## HgZn2Se3 (Imm2), (100) surface plane, 8.2 Å thick layer
DFT-PBEsol results
surface energy: 0.32 J/m²